First-principles data

Formula & Symmetry & Case & Theory & Remark & Result & observed \\
\hline
Ga2SeS & - & sheet, +3% biaxial strain in its plane & MS2 & - & computed min. direct gap 2.196 eV & - \\
Cu$_{6}$Ir$_{3}$Pt & P$\bar{6}$m2, hexagonal & - & PBE+D3(BJ)-ATM & - & near-Fermi-level density of states (DOS, window half-width ≈ 0.2 eV) 0.957 states/eV per atom & - \\
Ta$_{3}$Mo$_{3}$N$_{4}$ & P4mm, tetragonal & uniaxial [110] strain of +0.5% & SevenNet-0 (machine-learned potential) & - & volume 11.8 Å^3/atom & - \\
ZnS & P3m1, trigonal & - & HSE06@PBE & - & computed energy band gap 3.33 eV & ZnS (cubic, F-43m): band gap 3.8 eV (single crystal) \\
Cu$_{2}$InAlTe$_{4}$ & I$\bar{4}$, tetragonal & uniaxial [110] strain of -1.2% & DFT (LDA) & - & directional harmonic mean hole mass ⟨1/m$_{h}$*⟩⁻¹ 0.118 m_0 & - \\
Ni$_{2}$Pt$_{2}$GeSi$_{3}$ & Pm, monoclinic & - & DFT-PBEsol & - & near-Fermi-level density of states (DOS, window half-width ≈ 0.4 eV) 0.282 states/eV per atom & - \\
ordered Ge$_{0.5}$Si$_{0.5}$C & P$\bar{6}$m2, hexagonal & - & MACE-MPA-0 (machine-learned potential) & doubtful: it includes the strain energy of another functional's geometry & formation enthalpy 0.61 eV per atom & - \\
YB$_{6}$ & Pm$\bar{3}$m, cubic & - & DFT (LDA) & - & formation enthalpy -0.41 eV per atom & - \\
cubic perovskite LaAlO$_{3}$ & - & -3% strain along the [001] axis, no transverse cell relaxation & DFT-PBEsol & - & strain energy per atom 12.17 meV per atom; longitudinal stress in uniaxial tension (+) or compression (−) -12.56 GPa & - \\
Ga$_{2}$NbSbO$_{8}$ & Cm, monoclinic & constrained to the Al$_{2}$NbSbO$_{8}$ lattice & DFT-PBEsol & - & low-frequency dielectric constant 14.7 & - \\
CuAu-ordered In$_{0.5}$Ga$_{0.5}$Sb & - & (001) plane strained biaxially by +0.5% & DFT-PBE & - & strain energy per atom 0.320 meV per atom; average in-plane stress (tensile positive) 0.297 GPa & - \\
HfTe$_{2}$ & P$\bar{3}$m1, trigonal & (0001) biaxial strain, ε$_{∥}$ = +2%, ε$_{⊥}$ = 0 & PBE+D3(BJ) & without LO-TO splitting & highest phonon wavenumber at q = 0 (without LO–TO splitting) 178 cm⁻¹ & - \\